{"formula": "triiron silicide", "sg": "Fm-3m, cubic", "case": "molybdenum-for-iron substitution (next to 8 Fe), 1/24 substitution", "xc": "DFT (r2SCAN)", "lattice constant a [Å]": 5.636, "mean distance from the doped site to its 8 nearest neighbours [Å]": 2.476, "change in volume per atom [%]": 0.665}
{"formula": "WSTe", "sg": "Pm, monoclinic", "case": "ultrathin sheet, 2 ML", "xc": "sX-LDA", "ionization potential [eV]": 5.30}
{"formula": "AlB2N3", "sg": "P63mc", "xc": "hybrid DFT (HSE06)", "calculated widest gap near the Fermi level [eV]": 5.194, "calculated gap between filled and empty levels [eV]": 5.194}
{"formula": "tantalum vanadium nitride (TaV2N)", "sg": "C2/m, monoclinic", "xc": "DFT (r2SCAN)", "shortest distance between two atoms [Å]": 1.953}